Relaxed structures from a DFT study of these cases:
- an O vacancy with added SH near the interface of amorphous SiO2 on amorphous InGaZnO4
- an O vacancy near the interface of amorphous SiO2 on amorphous InGaZnO4

They can include metastable forms and reference structures, such as a clean host or a free molecule. Learned potentials proposed many of the starting structures, and made any amorphous part.

A periodic cell (Ga20HIn20O149SSi35Zn20, charge +2, net moment 1 μB), relaxed in r2SCAN:
246
Lattice="11 0 0 0 11 0 0 0 26.3236" pbc="T T T"
O 6.898 4.539 0.005
Si 9.338 10.085 0.118
O 4.746 10.269 0.101
O 7.644 9.975 0.191
O 6.742 1.889 0.422
O 9.801 0.546 0.482
O 1.572 7.464 0.507
Zn 8.856 2.135 0.582
O 4.661 3.749 0.59
Zn 0.477 5.781 0.562
Ga 6.287 0.153 0.721
O 2.167 2.494 0.729
O 2.081 10.401 0.805
In 5.426 5.802 0.923
O 9.575 6.005 1.005
O 6.666 7.471 1.155
O 10.023 9.03 1.175
Zn 3.019 3.879 1.949
In 8.656 7.564 1.887
Ga 0.93 8.735 1.862
In 1.873 0.998 2.175
O 9.082 3.223 2.164
O 1.092 4.736 2.186
O 6.042 10.814 2.49
Zn 4.595 9.405 2.634
O 4.303 5.428 2.668
Ga 10.718 3.619 2.841
O 2.708 8.47 2.816
O 10.982 7.488 3.074
O 0.721 10.26 3.139
O 6.023 2.864 3.173
O 3.489 10.953 3.313
O 0.502 2.05 3.382
Zn 7.869 2.469 3.409
O 3.171 2.567 3.44
Zn 3.677 7.014 3.72
O 8.177 8.563 3.659
Ga 5.55 4.532 3.763
Zn 7.397 10.296 3.822
O 7.009 5.657 3.877
Zn 0.828 5.921 3.859
In 5.012 1.237 3.98
Ga 2.243 9.843 4.129
O 8.557 0.832 4.206
O 5.135 8.266 4.215
O 10.377 4.54 4.477
In 10.633 0.607 4.644
Zn 6.839 7.443 4.812
In 9.982 8.189 4.764
O 2.424 6.162 4.94
Ga 2.515 2.225 5.131
In 8.413 4.95 5.288
O 6.174 10.941 5.262
O 1.732 0.575 5.41
O 4.768 4.61 5.434
O 7.29 3.178 5.606
O 2.658 9.034 5.693
O 8.613 6.958 5.828
O 10.543 9.851 5.777
O 4.219 1.917 5.914
Zn 5.021 9.38 5.908
O 0.221 7.019 6.098
In 7.879 1.208 6.308
O 10.069 1.845 6.313
O 1.833 3.567 6.282
Zn 10.827 3.636 6.275
Ga 3.145 4.971 6.25
Ga 1.937 7.53 6.479
Ga 5.631 3.503 6.687
O 6.191 7.983 6.854
O 9.416 4.771 7.237
In 1.96 10.492 7.239
O 3.188 6.439 7.402
Ga 9.988 6.621 7.444
O 4.231 10.175 7.546
O 8.108 10.513 7.531
Ga 4.46 1 7.634
O 6.109 1.837 7.586
Zn 9.979 9.817 7.628
O 6.479 4.913 7.702
O 3.952 3.918 7.877
Ga 7.474 8.798 7.891
Zn 5.298 6.621 7.973
O 1.592 8.605 8.155
O 2.703 1.268 8.26
Zn 10.321 1.642 8.317
O 9.18 8.088 8.278
Ga 2.342 3.059 8.407
O 8.457 2.252 8.479
Ga 7.946 4.061 8.507
O 0.277 10.964 8.471
O 0.409 6.128 8.716
O 0.513 3.217 8.778
Ga 6.806 1.464 9.34
In 2.274 6.991 9.38
O 4.356 7.665 9.433
Ga 10.787 4.688 9.632
O 6.817 9.059 9.614
O 5 0.751 9.671
In 4.745 9.662 9.69
Zn 4.818 4.183 9.76
O 8.945 4.947 9.818
O 6.554 3.281 9.964
Zn 0.892 9.657 9.975
O 3.08 3.114 10.227
O 6.281 6.051 10.489
O 3.474 5.633 10.624
O 2.806 10.135 10.717
O 7.583 0.7 10.843
In 3.031 1.161 10.829
Ga 8.028 6.102 10.939
In 8.351 9.668 10.867
O 10.305 10.351 10.904
O 1.385 8.01 11.088
Ga 4.801 6.845 11.175
O 0.465 4.973 11.351
Zn 2.346 4.319 11.536
O 9.079 7.482 11.508
O 9.643 2.465 11.572
In 7.605 2.663 11.724
Ga 10.545 0.883 11.891
O 1.216 1.651 11.989
O 4.737 8.532 12
In 0.14 6.924 12.356
Zn 10.543 3.8 12.635
In 2.677 8.956 12.695
O 7.568 9.449 12.811
O 3.609 1.216 12.884
O 5.927 2.66 12.915
S 7.874 4.933 12.889
O 4.496 5.909 13.184
O 2.102 6.884 13.445
O 5.917 0.082 13.547
O 9.869 0.059 13.491
O 2.432 4.205 13.475
Zn 8.487 7.873 13.479
Ga 5.76 9.155 13.48
Si 5.046 1.452 13.584
Zn 7.885 0.18 13.747
O 10.209 5.482 13.731
O 10.354 8.36 13.736
O 1.317 10.15 13.734
H 5.26 5.736 13.771
In 1.924 2.048 13.979
Si 3.024 5.655 13.978
O 10.823 2.678 14.204
Si 10.798 9.861 14.181
O 6.663 7.675 14.363
O 8.132 2.013 14.51
O 4.107 9.229 14.48
O 4.819 2.031 15.062
Si 9.569 2.487 15.194
In 6.463 3.24 15.177
O 6.243 5.23 15.328
Si 9.767 5.425 15.31
O 3.363 5.657 15.555
O 8.615 6.544 15.556
Si 6.968 6.639 15.592
O 9.1 3.981 15.709
O 10.384 9.978 15.757
O 2.043 2.07 15.969
Si 4.098 9.707 16.051
O 0.091 5.638 16.173
O 5.489 10.515 16.292
O 9.928 1.5 16.402
O 2.812 10.593 16.419
O 7.974 10.809 16.589
Si 9.593 10.951 16.772
O 6.543 7.272 16.998
Si 2.474 1.037 17.104
O 4.534 3.797 17.056
Si 3.576 5.115 17.072
O 4.17 8.456 17.057
Si 6.55 0.2 17.275
O 6.337 1.86 17.296
O 2.106 4.822 17.683
Si 0.609 5.451 17.694
Si 5.198 7.517 17.873
O 3.795 1.454 17.982
Si 4.964 2.54 17.981
O 4.376 6.138 18.038
O 1.31 0.902 18.209
O 0.628 6.949 18.304
O 10.018 10.656 18.286
O 10.588 4.496 18.508
O 6.409 10.699 18.797
Si 0.003 0.668 19.106
O 5.761 8.169 19.247
O 10.121 2.011 19.323
O 5.396 3.059 19.44
O 2.635 8.095 19.63
Si 10.368 3.528 19.795
Si 1.189 7.367 19.752
Si 5.856 9.66 19.919
O 3.165 4.004 20.414
O 4.33 9.97 20.369
O 0.423 0.03 20.512
O 0.197 8.393 20.51
O 1.371 6.009 20.597
O 0.701 3.489 20.689
Si 4.736 3.829 20.7
O 9.132 4.07 20.708
O 5.327 5.327 20.882
Si 3.36 8.796 20.909
Si 1.818 4.551 21.102
O 6.735 9.769 21.255
Si 0.66 9.697 21.379
O 4.116 7.625 21.743
O 2.214 9.498 21.797
O 4.967 2.975 22.043
Si 5.072 6.373 22.095
Si 8.842 3.938 22.297
O 6.532 6.94 22.435
O 7.545 3.022 22.549
O 1.982 4.667 22.694
O 10.846 9.819 22.741
Si 6.766 10.347 22.793
O 6.084 0.811 22.89
O 8.941 8.023 22.864
Si 6.121 2.407 23.02
O 10.184 3.385 23.004
O 8.582 5.386 23.04
O 8.345 10.588 23.104
Si 7.901 6.862 23.243
O 4.425 5.531 23.348
Si 9.454 9.467 23.427
O 6.096 9.345 23.846
Si 2.969 5.026 23.906
O 5.783 2.868 24.538
Si 10.594 3.408 24.576
O 2.395 6.316 24.719
O 0.761 2.32 24.82
O 3.003 3.668 24.805
O 7.616 6.907 24.851
O 9.714 9.43 25.011
O 3.012 0.896 25.143
O 2.85 9.062 25.07
O 10.928 4.898 25.173
O 9.151 3.144 25.317
Si 2.267 2.344 25.431
In 8.732 5.239 25.643
In 6.214 8.437 25.641
Si 2.775 7.551 25.699
Si 3.153 10.444 25.901
Si 5.962 3.205 26.108
O 4.33 7.269 26.184

A periodic cell (Ga20HIn20O149SSi35Zn20, charge +3), relaxed in r2SCAN:
246
Lattice="11 0 0 0 11 0 0 0 26.3236" pbc="T T T"
Si 9.309 10.078 0.105
O 7.619 9.978 0.229
O 4.717 10.291 0.156
O 9.789 0.55 0.388
O 6.732 1.907 0.367
Zn 8.866 2.146 0.489
Zn 0.478 5.823 0.533
O 1.586 7.491 0.503
O 4.653 3.752 0.552
Ga 6.277 0.181 0.72
O 2.161 2.515 0.725
O 2.049 10.409 0.803
In 5.433 5.802 0.899
O 9.576 6.044 0.995
O 6.665 7.476 1.156
O 10.028 9.068 1.185
Ga 0.955 8.787 1.84
Zn 3.056 3.896 1.934
In 8.652 7.597 1.887
O 9.153 3.236 2.076
In 1.893 1.022 2.174
O 1.136 4.772 2.152
O 6.081 10.891 2.509
Zn 4.632 9.465 2.612
O 4.36 5.446 2.681
Ga 10.771 3.644 2.793
O 2.761 8.513 2.802
O 0.04 7.529 3.071
O 6.112 2.922 3.241
O 0.757 10.3 3.154
O 3.518 0.012 3.31
Zn 7.944 2.463 3.292
O 0.543 2.088 3.383
O 3.235 2.637 3.47
Zn 3.744 7.062 3.694
O 8.222 8.622 3.662
Ga 5.616 4.593 3.797
Zn 0.907 5.958 3.807
Zn 7.447 10.361 3.834
O 7.079 5.717 3.859
In 5.051 1.296 3.987
Ga 2.289 9.869 4.114
O 8.603 0.908 4.228
O 5.188 8.329 4.209
O 10.439 4.568 4.439
In 10.684 0.659 4.67
Zn 6.897 7.5 4.801
In 10.035 8.217 4.757
O 2.484 6.211 4.925
Ga 2.584 2.281 5.159
In 8.501 5.002 5.24
O 6.226 0.022 5.28
O 1.78 0.65 5.442
O 4.878 4.728 5.499
O 2.71 9.096 5.691
O 7.354 3.308 5.756
O 8.666 6.995 5.829
O 10.601 9.883 5.761
O 4.295 1.999 5.945
Zn 5.088 9.443 5.891
O 0.279 7.035 6.109
Zn 10.898 3.68 6.228
Ga 3.207 5.034 6.243
In 7.902 1.288 6.335
O 10.106 1.911 6.34
O 1.899 3.634 6.308
Ga 1.988 7.585 6.45
Ga 5.701 3.596 6.771
O 6.263 8.046 6.85
O 9.502 4.824 7.237
In 2.046 10.555 7.253
O 3.256 6.515 7.384
Ga 10.074 6.666 7.473
O 4.297 10.244 7.529
O 8.162 10.56 7.515
Ga 4.56 1.068 7.646
Zn 10.027 9.893 7.599
O 6.181 1.948 7.684
O 4.013 4.018 7.927
Zn 5.325 6.686 7.898
Ga 7.559 8.842 7.895
O 6.494 4.936 7.956
O 1.635 8.64 8.133
O 2.794 1.352 8.29
Zn 10.385 1.716 8.336
O 9.266 8.137 8.278
O 0.334 0.034 8.443
Ga 2.432 3.151 8.444
Ga 8.114 4.122 8.479
O 8.52 2.307 8.566
O 0.488 6.19 8.806
O 0.608 3.259 8.86
In 2.38 7.058 9.369
O 4.478 7.703 9.422
Ga 6.878 1.582 9.49
O 6.905 9.06 9.631
In 4.846 9.713 9.649
O 5.089 0.782 9.667
Ga 10.907 4.728 9.71
Zn 5.022 4.282 9.79
O 9.062 5.016 9.828
Zn 0.884 9.64 9.862
O 3.161 3.165 10.293
O 6.644 3.285 10.274
O 2.771 10.165 10.439
O 3.567 5.716 10.64
In 3.084 1.175 10.68
O 6.36 6.027 10.794
Ga 8.139 6.149 10.937
O 10.337 10.299 10.873
O 7.581 0.702 10.998
In 8.35 9.697 10.963
O 1.509 8.079 11.123
Ga 4.865 6.964 11.184
O 9.735 2.414 11.512
O 0.604 4.968 11.468
O 9.168 7.537 11.534
Zn 2.566 4.393 11.629
Ga 10.562 0.811 11.87
O 4.81 8.697 11.951
O 1.296 1.558 12.149
In 7.674 2.586 12.059
In 0.199 6.992 12.294
O 3.837 0.398 12.502
Zn 10.96 3.484 12.533
In 2.778 9.307 12.52
O 7.57 9.401 12.938
O 5.665 2.514 12.998
S 8.186 5.063 12.977
O 4.491 6.316 13.216
Si 4.887 1.136 13.477
Zn 8.472 7.812 13.546
O 9.924 10.945 13.47
O 2.95 4.336 13.552
O 9.796 5.296 13.627
O 1.917 6.902 13.564
Ga 5.737 9.174 13.557
H 5.235 6.72 13.736
O 10.387 8.269 13.796
O 5.972 0.036 13.926
O 1.34 10.178 13.877
Zn 7.94 0.092 13.965
Si 3.063 5.917 14.016
O 8.28 1.991 14.099
In 1.766 1.405 14.236
Si 10.79 9.777 14.24
O 10.918 2.69 14.263
O 6.466 7.552 14.357
O 4.019 9.163 14.494
O 3.926 1.773 14.647
In 4.827 3.692 14.628
Si 9.514 2.454 15.063
O 6.195 5.03 15.236
Si 9.58 5.319 15.341
O 8.465 6.482 15.512
O 3.442 5.786 15.597
Si 6.8 6.463 15.556
O 9.039 3.873 15.722
O 10.305 9.901 15.79
O 10.961 5.657 16.058
Si 3.976 9.535 16.1
O 1.655 1.774 16.201
O 9.763 1.423 16.265
O 5.347 10.327 16.4
O 7.841 10.749 16.443
O 2.707 10.414 16.543
Si 9.456 10.914 16.733
O 4.286 3.685 16.847
O 6.428 7.059 16.99
O 4.059 8.224 17.027
Si 3.466 5.116 17.093
Si 6.443 0.118 17.243
O 6.103 1.723 17.188
Si 2.3 0.816 17.298
O 1.966 4.829 17.57
Si 0.474 5.476 17.605
Si 4.828 2.475 17.884
Si 5.128 7.379 17.901
O 3.631 1.425 18.024
O 4.322 5.98 18.139
O 0.541 6.965 18.222
O 9.798 10.666 18.27
O 10.474 4.522 18.429
O 1.253 0.553 18.488
O 6.471 10.628 18.777
Si 10.8 0.586 19.179
O 10.069 2.027 19.219
O 5.726 8.113 19.21
O 5.272 3.171 19.257
O 2.564 8.089 19.543
Si 10.301 3.537 19.721
Si 1.121 7.362 19.681
Si 5.84 9.613 19.882
O 4.297 9.957 20.241
O 3.11 3.994 20.422
O 1.321 5.996 20.504
O 0.132 8.371 20.459
O 0.647 3.493 20.595
Si 4.698 3.862 20.614
O 9.087 4.066 20.663
O 10.983 10.988 20.651
O 5.26 5.37 20.806
Si 3.285 8.829 20.806
Si 1.747 4.551 21.067
O 6.667 9.718 21.249
Si 0.537 9.659 21.38
O 2.138 9.605 21.631
O 4.025 7.663 21.675
O 5.035 2.968 21.908
Si 4.979 6.401 22.03
Si 8.826 3.932 22.26
O 6.43 6.95 22.423
O 7.582 2.953 22.525
O 1.869 4.695 22.665
O 8.857 7.979 22.826
O 10.87 9.622 22.827
Si 6.76 10.335 22.77
O 6.077 0.799 22.856
Si 6.128 2.398 22.957
O 10.199 3.441 22.957
O 8.489 5.364 22.989
O 8.357 10.55 23.034
Si 7.809 6.831 23.21
O 4.324 5.528 23.252
Si 9.408 9.391 23.423
Si 2.888 5.043 23.862
O 6.101 9.369 23.864
O 5.758 2.892 24.467
Si 10.583 3.448 24.535
O 2.365 6.339 24.699
O 0.732 2.346 24.817
O 2.959 3.686 24.766
O 7.552 6.879 24.824
O 9.596 9.342 25.017
O 2.99 0.911 25.15
O 2.858 9.082 25.066
O 10.913 4.932 25.155
O 9.127 3.185 25.25
Si 2.241 2.363 25.422
In 8.723 5.268 25.636
In 6.217 8.438 25.641
Si 2.777 7.564 25.681
Si 3.137 10.46 25.908
Si 5.947 3.217 26.043
O 4.333 7.265 26.155
O 6.887 4.542 26.293

A periodic cell (Ga20HIn20O149SSi35Zn20, charge +3), relaxed in r2SCAN:
246
Lattice="11 0 0 0 11 0 0 0 26.3236" pbc="T T T"
Si 9.302 10.091 0.115
O 4.72 10.271 0.129
O 7.615 9.973 0.183
O 6.719 1.899 0.397
O 9.742 0.558 0.517
O 1.557 7.472 0.515
Zn 8.823 2.164 0.618
O 4.646 3.758 0.579
Zn 0.453 5.794 0.567
Ga 6.272 0.165 0.714
O 2.168 2.491 0.736
O 2.057 10.391 0.816
In 5.408 5.806 0.893
O 9.538 6.018 0.991
O 6.608 7.503 1.173
O 9.998 9.046 1.18
Zn 3.032 3.878 1.943
In 8.607 7.578 1.866
Ga 0.948 8.753 1.854
In 1.907 0.998 2.188
O 9.078 3.221 2.21
O 1.093 4.736 2.175
O 6.077 10.815 2.494
Zn 4.644 9.391 2.625
O 4.331 5.429 2.671
O 2.779 8.467 2.812
Ga 10.737 3.616 2.857
O 0.031 7.499 3.071
O 6.044 2.872 3.165
O 0.763 10.247 3.16
O 3.531 10.947 3.318
O 0.504 2.033 3.365
O 3.188 2.564 3.445
Zn 7.889 2.498 3.507
Zn 3.723 7.01 3.727
O 8.2 8.574 3.661
Ga 5.586 4.545 3.759
Zn 0.867 5.922 3.842
Zn 7.441 10.312 3.822
O 7.051 5.659 3.906
In 5.053 1.233 3.971
Ga 2.296 9.821 4.128
O 8.598 0.831 4.238
O 5.193 8.255 4.256
O 10.419 4.538 4.493
In 10.686 0.604 4.663
Zn 6.894 7.444 4.848
In 10.018 8.191 4.754
O 2.457 6.165 4.932
Ga 2.584 2.228 5.153
In 8.454 4.952 5.337
O 6.224 10.935 5.266
O 1.785 0.587 5.424
O 4.82 4.617 5.443
O 7.352 3.148 5.559
O 2.696 9.025 5.706
O 8.629 6.975 5.815
O 10.577 9.848 5.78
O 4.297 1.925 5.918
Zn 5.086 9.362 5.934
O 0.228 7.025 6.107
In 7.934 1.209 6.346
O 10.123 1.857 6.329
O 1.91 3.566 6.306
Zn 10.897 3.657 6.293
Ga 3.202 4.993 6.256
Ga 1.946 7.521 6.478
Ga 5.692 3.503 6.685
O 6.283 8.004 6.92
In 2.043 10.5 7.241
O 9.489 4.778 7.25
O 3.096 6.401 7.43
Ga 10.05 6.616 7.496
O 4.304 10.211 7.527
O 6.199 1.865 7.618
O 6.636 4.881 7.644
Zn 10.056 9.812 7.642
O 8.191 10.536 7.561
Ga 4.546 1.039 7.651
O 4.056 3.905 7.903
Ga 7.555 8.851 7.959
Zn 5.673 6.583 8.156
O 1.616 8.635 8.176
O 2.78 1.277 8.278
Zn 10.384 1.653 8.326
O 9.242 8.094 8.295
Ga 2.411 3.077 8.397
O 8.531 2.233 8.516
O 0.35 10.995 8.46
Ga 8.015 4.034 8.59
O 0.58 3.226 8.754
O 0.449 6.149 8.762
O 4.399 7.709 9.336
Ga 6.895 1.489 9.426
In 2.336 6.979 9.373
In 4.794 9.705 9.643
O 5.076 0.786 9.675
Ga 10.87 4.673 9.652
O 6.863 9.12 9.674
Zn 4.868 4.068 9.807
O 9.04 4.973 9.829
Zn 0.906 9.621 9.938
O 6.658 3.307 10.026
O 3.112 3.119 10.247
O 6.425 6.227 10.204
O 3.64 5.63 10.651
O 2.873 10.102 10.661
In 3.033 1.144 10.789
O 10.281 10.331 10.782
O 7.636 0.689 10.949
Ga 8.091 6.09 10.943
Ga 4.924 6.926 10.989
O 1.444 8.025 11.078
In 8.345 9.618 11.059
O 0.595 4.965 11.34
O 9.679 2.536 11.464
Zn 2.488 4.337 11.607
O 9.114 7.477 11.558
Ga 10.472 0.892 11.758
O 1.197 1.541 11.885
In 7.645 2.594 11.966
O 4.788 8.432 12.049
In 0.234 6.905 12.34
Zn 10.679 3.78 12.609
O 5.659 2.571 12.702
In 2.722 9.011 12.68
S 7.643 4.965 12.84
O 3.555 0.903 12.858
O 7.603 9.281 13.055
O 9.841 10.978 13.338
O 2.203 6.931 13.423
O 5.931 0.001 13.538
Si 4.978 1.308 13.53
O 2.457 4.224 13.516
O 4.599 5.634 13.487
Zn 8.617 7.731 13.577
Ga 5.747 9.066 13.578
O 10.28 5.506 13.656
O 10.5 8.355 13.714
O 1.331 10.271 13.765
In 1.767 1.546 13.946
H 5.186 6.36 13.855
Zn 7.87 0.09 13.976
O 8.158 2.02 14.127
O 10.826 2.583 14.101
Si 2.985 5.659 14.056
Si 10.79 9.885 14.134
O 6.301 7.442 14.426
O 4.028 9.207 14.485
In 5.522 3.818 14.582
O 4.704 2.007 14.951
Si 9.467 2.509 14.997
Si 9.772 5.448 15.208
O 8.595 6.632 15.334
O 9.124 4.012 15.516
O 3.239 5.733 15.647
Si 6.941 6.601 15.674
O 10.308 10.037 15.684
O 6.441 5.101 15.755
O 1.97 1.901 15.895
Si 4.026 9.63 16.082
O 0.012 5.72 16.175
O 9.745 1.549 16.257
O 5.383 10.496 16.252
O 7.859 10.812 16.398
O 2.724 10.464 16.509
Si 9.474 0.012 16.675
O 4.338 3.748 16.951
Si 2.385 0.951 17.116
Si 3.483 5.123 17.136
O 6.633 7.328 17.071
O 4.199 8.367 17.056
Si 6.463 0.177 17.224
O 6.216 1.781 17.33
Si 0.507 5.51 17.703
O 2.009 4.881 17.753
Si 4.875 2.526 17.906
Si 5.236 7.461 17.909
O 3.684 1.446 17.966
O 4.418 6.07 18.055
O 1.182 0.878 18.181
O 9.842 10.739 18.205
O 0.534 7.001 18.321
O 10.478 4.555 18.5
O 6.447 10.55 18.709
Si 10.854 0.698 19.064
O 10.019 2.066 19.282
O 5.271 3.14 19.345
O 5.725 8.091 19.316
O 2.579 8.095 19.623
Si 10.281 3.573 19.777
Si 1.124 7.389 19.766
Si 5.848 9.619 19.896
O 4.316 9.973 20.3
O 3.09 4.036 20.435
O 0.244 0.048 20.473
O 0.14 8.419 20.524
O 1.293 6.034 20.618
O 0.622 3.514 20.663
Si 4.672 3.873 20.65
O 9.072 4.116 20.729
O 5.253 5.375 20.851
Si 3.315 8.839 20.872
Si 1.735 4.569 21.107
O 6.704 9.779 21.245
Si 0.593 9.745 21.351
O 2.169 9.605 21.714
O 4.056 7.683 21.753
O 4.959 3.005 21.979
Si 5.003 6.41 22.072
Si 8.802 3.961 22.314
O 6.473 6.944 22.445
O 7.52 3.034 22.576
O 1.888 4.663 22.707
O 10.814 9.844 22.74
Si 6.724 10.367 22.776
O 6.039 0.83 22.861
O 8.894 8.042 22.875
Si 6.077 2.426 22.986
O 10.144 3.403 23.021
O 8.536 5.402 23.091
O 8.302 10.606 23.107
Si 7.844 6.888 23.248
O 4.347 5.55 23.313
Si 9.419 9.491 23.419
O 6.048 9.376 23.841
Si 2.908 5.031 23.889
O 5.724 2.876 24.512
Si 10.576 3.407 24.583
O 2.341 6.313 24.726
O 0.74 2.322 24.837
O 2.971 3.676 24.8
O 7.567 6.942 24.862
O 9.697 9.464 25.007
O 2.827 9.066 25.071
O 2.99 0.894 25.154
O 10.898 4.907 25.179
Si 2.252 2.348 25.434
O 9.148 3.148 25.357
In 8.705 5.262 25.602
In 6.163 8.456 25.627
Si 2.748 7.55 25.689
Si 3.13 10.442 25.906
Si 5.936 3.211 26.074
O 4.305 7.264 26.16
O 6.878 4.544 26.295

A periodic cell (Ga20HIn20O149SSi35Zn20, net moment 1 μB), relaxed in r2SCAN:
246
Lattice="11 0 0 0 11 0 0 0 26.3236" pbc="T T T"
Si 9.31 10.081 0.117
O 4.742 10.306 0.067
O 7.619 9.987 0.175
O 9.772 0.556 0.412
O 6.724 1.903 0.391
O 1.545 7.491 0.506
Zn 8.839 2.147 0.601
O 4.637 3.757 0.569
Zn 0.462 5.795 0.576
Ga 6.274 0.172 0.727
O 2.151 2.511 0.722
O 2.086 10.44 0.798
In 5.407 5.812 0.934
O 9.562 6.027 1.003
O 6.659 7.475 1.156
O 9.991 9.051 1.195
In 8.646 7.562 1.936
Ga 0.912 8.735 1.897
Zn 3.001 3.894 1.963
In 1.893 1.015 2.191
O 9.051 3.24 2.168
O 1.076 4.747 2.179
O 6.06 10.806 2.489
O 4.297 5.421 2.671
Zn 4.621 9.392 2.673
Ga 10.696 3.627 2.841
O 2.699 8.47 2.819
O 6.015 2.867 3.147
O 10.954 7.491 3.086
O 0.733 10.266 3.136
O 0.462 2.04 3.333
O 3.513 10.947 3.304
O 3.155 2.559 3.431
Zn 7.87 2.492 3.468
Zn 3.671 7.012 3.726
O 8.168 8.56 3.699
Ga 5.563 4.533 3.766
O 7.024 5.658 3.891
Zn 0.812 5.925 3.882
Zn 7.403 10.299 3.859
In 5.036 1.23 3.984
Ga 2.254 9.855 4.136
O 8.568 0.829 4.22
O 5.138 8.244 4.226
O 10.372 4.55 4.474
In 10.648 0.614 4.652
In 9.975 8.197 4.804
O 2.424 6.161 4.929
Zn 6.831 7.424 4.863
Ga 2.56 2.244 5.153
In 8.41 4.955 5.345
O 6.162 10.921 5.275
O 1.767 0.592 5.384
O 4.778 4.607 5.434
O 7.3 3.154 5.564
O 2.687 9.036 5.694
O 10.644 9.845 5.783
O 4.267 1.929 5.909
O 8.61 6.969 5.875
Zn 5.016 9.345 5.934
O 0.217 7.008 6.108
In 7.913 1.225 6.338
O 10.108 1.868 6.302
O 1.871 3.582 6.284
Zn 10.869 3.66 6.271
Ga 3.172 5.001 6.268
Ga 1.928 7.542 6.479
Ga 5.651 3.507 6.693
O 6.197 7.954 6.893
In 1.99 10.515 7.226
O 9.463 4.759 7.252
O 3.107 6.435 7.416
O 8.195 10.482 7.434
Ga 10.006 6.616 7.486
Ga 4.506 1.006 7.636
O 6.145 1.844 7.622
O 6.582 4.895 7.648
Zn 10.054 9.809 7.644
O 4.252 10.185 7.558
Ga 7.519 8.815 7.839
O 4.003 3.914 7.891
O 2.753 1.282 8.232
O 1.585 8.635 8.154
Zn 10.367 1.67 8.31
Zn 5.573 6.63 8.256
O 9.206 8.1 8.308
Ga 2.385 3.061 8.428
O 0.325 0.006 8.463
O 8.491 2.212 8.466
Ga 7.981 4.022 8.542
O 0.558 3.237 8.783
O 0.393 6.158 8.77
Ga 6.838 1.491 9.422
In 2.302 6.978 9.357
O 4.322 7.697 9.484
O 6.825 9.119 9.545
O 5.043 0.758 9.71
Ga 10.806 4.682 9.656
In 4.755 9.669 9.682
Zn 4.862 4.113 9.762
O 8.968 4.958 9.827
Zn 0.96 9.644 9.929
O 6.646 3.32 9.966
O 3.111 3.083 10.254
O 6.286 6.216 10.26
O 3.55 5.585 10.541
In 8.354 9.62 10.825
O 2.835 10.151 10.75
O 10.32 10.259 10.816
O 7.679 0.711 10.897
In 3.136 1.164 10.916
Ga 7.98 6.092 10.902
O 1.446 8.017 11.079
Ga 4.803 6.796 11.242
O 9.762 2.499 11.401
O 0.53 4.978 11.352
O 9.08 7.425 11.537
Zn 2.494 4.355 11.567
Ga 10.496 0.839 11.716
In 7.722 2.677 11.848
O 1.202 1.584 11.981
O 4.771 8.493 12.068
In 0.18 6.93 12.295
O 5.682 2.512 12.459
Zn 0.079 3.483 12.502
In 2.717 8.977 12.7
S 7.641 4.97 12.822
O 7.538 9.447 12.756
O 3.581 0.98 13.013
O 4.461 5.774 13.132
H 9.392 5.246 13.297
O 9.899 0.015 13.358
O 2.323 4.286 13.461
O 2.092 6.988 13.483
Zn 8.487 7.904 13.471
Ga 5.761 9.162 13.55
Zn 7.888 0.199 13.607
Si 5.055 1.462 13.555
O 5.926 0.093 13.691
O 10.394 8.355 13.692
O 10.262 5.505 13.767
O 1.326 10.217 13.823
Si 2.997 5.704 13.932
O 8.229 2.06 14.026
In 1.769 1.458 14.055
In 5.578 4.194 14.13
Si 10.765 9.861 14.143
O 10.894 2.606 14.181
O 6.736 7.776 14.464
O 4.071 9.197 14.533
O 4.922 2.388 14.856
Si 9.483 2.495 14.977
Si 9.769 5.421 15.371
O 3.363 5.655 15.525
O 9.132 3.969 15.589
O 6.278 5.33 15.642
O 8.66 6.577 15.59
Si 7.006 6.727 15.7
O 10.294 9.987 15.696
O 2.07 1.943 15.964
Si 4.047 9.662 16.106
O 9.724 1.501 16.228
O 0.111 5.662 16.184
O 5.361 10.572 16.314
O 2.729 10.488 16.525
O 7.871 10.738 16.545
Si 9.471 10.973 16.682
O 4.391 3.744 17.046
Si 3.586 5.126 17.05
O 6.646 7.441 17.102
O 4.191 8.429 17.124
Si 2.462 0.976 17.168
Si 6.484 0.179 17.281
O 6.3 1.786 17.393
O 2.114 4.932 17.718
Si 0.608 5.5 17.708
Si 4.954 2.533 17.936
Si 5.248 7.502 17.922
O 3.78 1.422 18.012
O 4.46 6.101 18.009
O 9.946 10.72 18.195
O 1.277 0.912 18.261
O 0.562 6.998 18.321
O 10.586 4.534 18.512
O 6.412 10.56 18.775
Si 10.916 0.687 19.069
O 10.067 2.049 19.284
O 5.345 3.11 19.404
O 5.701 8.09 19.369
O 2.586 8.105 19.65
Si 10.334 3.553 19.779
Si 1.14 7.382 19.769
Si 5.837 9.616 19.946
O 3.113 4.005 20.434
O 4.314 9.973 20.387
O 0.262 0.026 20.491
O 0.146 8.393 20.542
O 1.317 6.012 20.595
O 0.654 3.491 20.697
Si 4.696 3.853 20.669
O 9.102 4.094 20.698
O 5.252 5.366 20.872
Si 3.313 8.825 20.917
Si 1.769 4.557 21.11
O 6.717 9.774 21.28
Si 0.589 9.724 21.372
O 4.034 7.653 21.788
O 2.157 9.576 21.76
O 4.956 2.999 22.013
Si 5.011 6.4 22.093
Si 8.812 3.957 22.287
O 6.474 6.96 22.431
O 7.529 3.023 22.537
O 1.927 4.697 22.702
O 8.888 8.039 22.847
O 10.805 9.832 22.755
Si 6.734 10.361 22.81
O 6.053 0.828 22.888
Si 6.094 2.427 23.003
O 10.152 3.414 23.005
O 8.534 5.407 23.01
O 8.312 10.603 23.139
Si 7.85 6.876 23.233
O 4.381 5.543 23.344
Si 9.413 9.468 23.44
Si 2.925 5.052 23.908
O 6.06 9.357 23.855
O 5.757 2.898 24.516
Si 10.566 3.435 24.578
O 2.365 6.348 24.717
O 0.737 2.347 24.811
O 2.97 3.692 24.797
O 7.58 6.916 24.839
O 9.682 9.388 25.019
O 2.989 0.922 25.118
O 2.834 9.087 25.068
O 10.905 4.927 25.165
O 9.132 3.167 25.327
Si 2.242 2.364 25.43
In 8.707 5.263 25.656
Si 2.752 7.579 25.706
In 6.19 8.455 25.659
Si 3.146 10.476 25.894
Si 5.939 3.22 26.092
O 4.305 7.285 26.188
O 6.871 4.556 26.312
